- amorphous SiO2 with 4.1 OH/nm², reaction O-H* + Hf(NMe2)4 → O-Hf(NMe2)3* + HNMe2 (Hf(NMe2)4 = tetrakis(dimethylamido)hafnium) at a full inhibitor layer of pivalic acid (bound by tBuCOOH + OH* → C5H9O2* + H2O; 2.8 per nm²), less one molecule per cell,, 1.45 nm² supercell, gas pressure 10 Pa: transition-state theory on ωB97M-V//r²SCAN+rVV10 (remark: not checked against measurements; from a constrained structure, not a true saddle; one patch of a glass that a learned potential made; the slab has a lower form; the true top may be higher; with estimated vibrations) Arrhenius activation energy of the reaction from the adsorbed state at 250 °C 0.29 eV, log10(k/s⁻¹) from the adsorbed state at 250 °C 7.1, log kb (base 10, backward reaction, s⁻¹) at 250 °C -1.9, log10 of the reaction probability at 250 °C -2.7